aqueous cleavage of the Ge-H bond of GeH(GeH3)2-H (a cluster model of germanium) by water (helped by ethylenediamine), 3 additional explicit H₂O, etchant at 1 mol L⁻¹, associative reaction path; ωB97M-V/SMD//B3LYP-D4 (remark: this method missed its lab check; in ωB97M-V/SMD it lies below a neighboring minimum, so is no barrier from that side); free energy of the H-transfer transition state TS3 relative to the isolated reactants at 25 °C 135.4 kJ mol⁻¹
α-quartz SiO2 (P3221), B on Si's site next to interstitial Na, charge 0, atom: O with 1 B at 1.51 Å, 1 Si at 1.60 Å and 1 Na at 2.20 Å, 1.5 Å from the defect; r2SCAN ΔSCF (remark: such values missed their lab check); binding-energy shift of the O 1s photoemission peak from its position in the defect-free material -0.87 eV; O 1s initial-state CLS vs. defect-free bulk -0.73 eV; final-state contribution to the O 1s core-level shift relative to the perfect crystal -0.14 eV
La2Ni2Zn (Immm), r2SCAN structure, axes a < b < c; r²SCAN; mean Fermi velocity v<sub>F</sub> 3.77 ×10⁵ m/s
gallium(III) phosphide (F-43m), tensile loading in the [110] direction, uniaxial stress state; r²SCAN (remark: this method missed its lab check); theoretical tensile strength, taken at the first true-stress peak 17.5 GPa; ideal strength to Young's modulus ratio 0.117
β-trisilicon tetranitride (P6<sub>3</sub>/m), aluminum–vacancy complex (Al<sub>Si</sub>–V<sub>N</sub>), q = +2, N site (3 × Si, 1.73 Å); r²SCAN; Bader partial charge q on one nitrogen atom lying 2.0 Å from the defect center -2.32 e; average Bader charge of 2 N atoms 2.1 Å from the defect center -2.33 e; average Bader charge of 3 N atoms 3.0 Å from the defect center -2.30 e; average Bader charge of 2 Si atoms 3.2 Å from the defect center 2.96 e; average Bader charge of 2 N atoms 3.4 Å from the defect center -2.30 e; average Bader charge of 2 Si atoms 3.5 Å from the defect center 3.09 e
PH<sub>3</sub> on the Al/Ir-terminated (110) surface of IrAl; optB88-vdW//rev-vdW-DF2 (remark: the same calculation in rev-vdW-DF2 missed its lab check on binding energies); harmonic free energy of adsorption at 10 Pa and 200 °C -0.52 eV; harmonic free energy of adsorption at 10 Pa and 300 °C -0.29 eV; harmonic free energy of adsorption at 10 Pa and 400 °C -0.07 eV
silicon (100) surface, 2×1 dimer reconstruction, with one chlorine atom on each dimer atom, reaction Ru(dmbd)(CO)3 → Ru(dmbd)(CO)2* + CO (Ru(dmbd)(CO)3 = tricarbonyl(2,3-dimethylbutadiene)ruthenium), lateral cell area 1.18 nm², under 10 Pa of gas; transition-state theory on rev-vdW-DF2//r2SCAN+rVV10 (remark: this method missed its lab check on sticking probabilities; the saddle may be that of another motion); log10 of the net rate per site in s⁻¹ at 150 °C, for this reaction in the absence of competing ones -16.6; log10 of the net rate per site in s⁻¹ at 250 °C, for this reaction in the absence of competing ones -13.4; log10 of the net rate per site in s⁻¹ at 350 °C, for this reaction in the absence of competing ones -11.2; log10 of the net rate per site in s⁻¹ at 450 °C, for this reaction in the absence of competing ones -9.6
clean (100)-oriented TiN surface, reaction [C4H10O3P]* + Ru(tmm)(CO)3 → [C4H10O3P]Ru(tmm)(CO)2* + CO (Ru(tmm)(CO)3 = tricarbonyl(trimethylenemethane)ruthenium) at a full inhibitor layer of butylphosphonic acid (bound by BuPO3H2 → PC4H10O3* + ½ H2; 5.6 per nm²), lateral cell area 1.78 nm², under 10 Pa of gas; transition-state theory on rev-vdW-DF2//r2SCAN+rVV10 (remark: not checked against measurements; from a constrained structure, not a true saddle; its electronic state is in doubt; with estimated vibrations); Arrhenius E<sub>a</sub> of the reaction from the adsorbed state at 250 °C 9.39 eV; lg(k/s⁻¹) for the reaction starting from the adsorbed state, 250 °C -79.1
an isolated pair of neutral V and Zn atoms, lowest electronic state found, relative to the separate atoms; scalar-relativistic CCSD(T) (remark: not checked against measurements; less sure, as one determinant describes the pair poorly); interaction potential at an internuclear distance of 1.4 Å 16.59 eV
gas-phase BF(NH<sub>2</sub>) fragmentation yielding BF and NH<sub>2</sub>; B2GP-PLYP-D3(BJ)//ωB97X-D3(BJ) (remark: not checked against measurements); energy required to break the bond at T = 0 K 3.43 eV
an isolated pair of neutral Sc and Pd atoms, lowest electronic state found, head-on collision, by centre-of-mass energy; scalar-relativistic ωB97M-V (remark: not checked against measurements); distance of closest approach r<sub>0</sub> at E = 1000 eV 0.592 Å; distance of closest approach r<sub>0</sub> at E = 3000 eV 0.4052 Å
gas-phase reaction SeHBr → Se + HBr; ωB97M-V//PBE0-D3(BJ) (remark: not checked against measurements); reaction enthalpy ΔH<sub>r</sub> at T = 298 K 153.3 kJ mol⁻¹; Gibbs free energy change of the reaction at 298 K and 1 bar 123 kJ mol⁻¹; Gibbs free energy change of the reaction at 500 K and 1 bar 103 kJ mol⁻¹; Gibbs free energy change of the reaction at 700 K and 1 bar 82 kJ mol⁻¹
nickel monosilicide (Pnma), antimony substituting for nickel; RPBE (remark: not checked against measurements); formation energy relative to the most stable Sb site in the extreme Ni-rich limit, where a native defect has zero formation energy 4.21 eV; formation energy relative to the most stable Sb site in the extreme Si-rich limit, where a native defect has zero formation energy 0.46 eV; defect formation energy relative to the lowest-energy Sb site, with chemical potentials halfway between their extremes 2.33 eV
4H-Ag (P63/mmc); RPBE + Boltzmann transport with electron-phonon scattering (remark: the same calculation in r2SCAN missed its lab check on Hall coefficients for a constant mean free path); ordinary Hall coefficient R<sub>0</sub> at 295 K in a weak field parallel to a (negative for electron-like carriers) -1.09 ×10⁻¹⁰ m³/C; ordinary weak-field Hall coefficient at 295 K with the field along the c axis (negative for electron-like carriers) -0.899 ×10⁻¹⁰ m³/C; direction-averaged initial slope dρ_H/dB of the ordinary Hall resistivity at 295 K (negative if electron-like) -1.03 ×10⁻¹⁰ m³/C; lattice-scattering-limited Hall mobility at 295 K based on averages over directions 44 cm² V⁻¹ s⁻¹
the reaction CH3C(C)CH* → CH3C(C)C* + H* on Ru(10-15); r2SCAN+rVV10//rev-vdW-DF2 (remark: the same calculation in rev-vdW-DF2 missed its lab check); activation barrier relative to the adsorbed reactant 1.34 eV
wurtzite AlN (P63mc), interstitial Li, with the pure elements as reservoirs; rev-vdW-DF2 with HSE06 band edges (remark: a lower state may be missing; not checked against measurements); defect formation energy at mid-gap 1.37 eV; energetically most favorable charge state, Fermi level halfway between VBM and CBM 1 e
amorphous indium gallium zinc oxide with an atomic ratio of In:Ga:Zn = 1:2:1, In atom (bonded to 6 O; 3.45 Å from the defect) at an O vacancy holding two H (charge 0; as two H on metals; the missing O was bonded to 3 In; nearest metals In at 2.1 Å, In at 2.1 Å, In at 2.1 Å, Ga at 3.2 Å and Zn at 3.7 Å); LAK on r2SCAN geometries (remark: such values missed their lab check, which had only other elements; a learned potential made the glass); ¹¹⁵In quadrupole coupling C_Q (eQV_zz/h) 158 MHz
initially clean monoclinic ZrO<sub>2</sub>(-111) with 3.0 O atoms per nm² replaced by S, simulation cell with a 1.33 nm² cross-section parallel to the surface; HSE06//r2SCAN+rVV10; change in the vacuum level from the unmodified surface, with potentials aligned deep in the slab 0.96 eV
gas-phase reaction GaH2(OEt) → GaH2(OH) + C2H4; r2SCAN-D4//PBE0-D3(BJ) (remark: not checked against measurements); reaction enthalpy ΔH<sub>r</sub> at T = 298 K 60.5 kJ mol⁻¹
amorphous InGaZnO4 of low density (4.75 g/cm³), O atom (bonded to 1 In and 2 Ga; 3.09 Å from the defect) at an O vacancy holding one H (charge -1; as H on metal; the missing O was bonded to 2 In and 1 Ga; nearest metals Ga at 1.9 Å, In at 2.0 Å, In at 2.2 Å, Zn at 3.3 Å and Zn at 3.4 Å); LAK on r2SCAN geometries (remark: such values missed their lab check; a learned potential made the glass; the structure isn't a minimum in HSE06; metals trap two of the electrons, and in HSE06 such forms are almost never as stable as charge +1); C_Q(¹⁷O) 4.69 MHz
gas-phase DI process e⁻ + In(SiH<sub>3</sub>)<sub>3</sub> → 2e⁻ + In(SiH<sub>3</sub>)<sub>2</sub>⁺ + SiH<sub>3</sub>; CCSD(T)//ωB97X-D3(BJ) (remark: not checked against measurements); thermodynamic threshold (T = 0 K) 8.62 eV
Ga-doped rutile TiO<sub>2</sub> with 2 Ga replacing Ti and 1 O vacancy per 24 formula units, lowest arrangement found, stress-free, space group Amm2, the ideal rutile cell's axes a ≤ b; LDA (remark: the same calculation in PBEsol on the r2SCAN+rVV10 structure missed its lab check); electronic dielectric constant along a 6.91; ε^∞_bb 6.91; optical permittivity ε<sub>∞</sub> along c 8.24
amorphous In-Ga-O with In:Ga = 3:1, O atom (bonded to 2 In and 1 Ga; to 3 In and 1 Ga without the defect; 2.48 Å from the defect) at an O vacancy (charge +2; the missing O was bonded to 4 In; nearest metals In at 2.0 Å, In at 2.2 Å, In at 2.3 Å, In at 3.0 Å and Ga at 3.2 Å); r²SCAN (remark: not checked against measurements; a learned potential made the glass; without the cell's charged background, about 0.2 eV higher per unit of positive charge; with the core hole its sign may differ); initial-state ΔBE(O 1s) vs. the O mean in the defect-free film -0.11 eV; O 1s binding energy shift in the initial-state approximation, relative to the same atom without the defect 0.17 eV
near-interfacial H_i defect in an a-Al<sub>2</sub>O<sub>3</sub>/a-InGaZnO<sub>4</sub> stack, site in a-InGaZnO<sub>4</sub> at 4.5 Å from interface no. 1, bound to 1 O in the +1 state and to 1 Ga in the -1 state, Fermi energy at the a-InGaZnO<sub>4</sub> valence band edge, vs. H<sub>2</sub> molecules; r²SCAN (remark: one site in one model; the H stays a proton, with its electrons on the stack's own atoms; not checked against measurements); formation energy (q = 0) 2.13 eV
MgAlSi (Pnma), crystal structure from r2SCAN, cell edges b, a, c in order of increasing length; r²SCAN; mean Fermi velocity v<sub>F</sub> 9.81 ×10⁵ m/s
the gas-phase dissociative ionization e⁻ + SiCl2(PMe3) → SiCl(PMe3) + Cl⁺ + 2 e⁻; ωB97M-V//ωB97X-D3(BJ) (remark: not checked against measurements); thermodynamic threshold (T = 0 K) 17.31 eV
gas-phase electron-impact dissociative ionization Mo(CO)2(PH3) + e⁻ → CO⁺ + Mo(CO)(PH3) + 2e⁻; r2SCAN-D4//ωB97X-D3(BJ) (remark: not checked against measurements; a ground state's spin is unsure); thermodynamic threshold (T = 0 K) 16.63 eV
F-43m InP containing 6.1×10²⁰ cm⁻³ of S_P defects (3.12% of P sites), ordered neutral dopants, r2SCAN+rVV10 lattice parameters of the pristine host, spin-orbit coupling neglected; TASK on r2SCAN geometries (remark: the same calculation in HSE06 missed its lab check; the Fermi level is uncertain; the sampled k-points may miss some valleys); Fermi level position above the VBM 2.534 eV; optical band gap widening 0.795 eV
gas-phase dissociative electron attachment e⁻ + TiF4(SMe2) → TiF3(SMe2) + F⁻; ωB97M-V//ωB97X-D3(BJ) (remark: not checked against measurements); thermodynamic threshold (T = 0 K) 1.94 eV
Ti substituting for one Mo atom 4.0 Å beneath the stepped Mo(321) surface; rev-vdW-DF2 (remark: this method missed its lab check on pure metals); energy to replace one molybdenum atom with titanium using the elemental solids as reservoirs -0.85 eV
amorphous indium gallium zinc oxide with an atomic ratio of In:Ga:Zn = 5:1:3, O atom (bonded to 2 In and 2 Zn; 3.25 Å from the defect) at an O vacancy (charge 0; the missing O was bonded to 2 In, 1 Ga and 1 Zn; nearest metals Ga at 1.8 Å, In at 2.1 Å, In at 2.1 Å, Zn at 2.5 Å and Ga at 3.5 Å); LAK on r2SCAN geometries (remark: such values missed their lab check; a learned potential made the glass); C_Q(¹⁷O) 1.68 MHz
Cu (Fm-3m), In on Cu's site at the 1/2⟨110⟩ 60° dislocation, Burgers vector 1/2⟨110⟩, line along ⟨110⟩, glide plane (111), one defect per 7.6 Å of line; GGA-PBEsol; nearest-neighbor distance of In in the bulk 2.58 Å; Löwdin atomic charge on In (bulk) -1.48 e